Compound; Symmetry; System; Functional; Remark; Density of states within about 0.4 eV of the Fermi level [states/eV per atom]
SrGe₂ (strontium digermanide); P6/mmm, no. 191; -; r2SCAN; -; 0.409
GeSe₂ (germanium(IV) selenide); P3̄m1, no. 164; -; PBE+D3(BJ); doubtful; 0.303
HfSi₄Ti₂Zr; Pm, no. 6; superlattice period 1 + 1; LAK; -; 0.324
Ge₂NbSi₆TaW₂; Pm, no. 6; superlattice period 1 + 1; PBEsol; -; 0.253